Calculated properties

formula; symmetry; method; largest atomic spin magnetic moment [Bohr magnetons]
Mo2VSe2Te4; P3m1; r²SCAN; 1.276